Computed values

[PBEsol on r2SCAN geometries] RuSi in Pm-3m, No. 221, vacancy-mediated gold diffusion, on Si's site, paired with a vacancy of Si (remark: the same calculation in r2SCAN missed its lab check; may not be converged with the cell's size): Q at fixed vacancy concentration = 2.44 eV
[RPBE on r2SCAN geometries] Al₃Sc in Pm-3m, No. 221, vacancy-mediated cadmium diffusion, on Al's site, paired with a vacancy of Al (remark: the same calculation in r2SCAN missed its lab check): Q at fixed vacancy concentration = 0.91 eV